Computed values

1. Rh2MoO6 (No. 136), (001) facet, slab thickness = 18.0 Å: DFT (LDA) (remark: doubtful: it includes the strain energy of another functional's geometry) specific surface energy 1.93 J m-2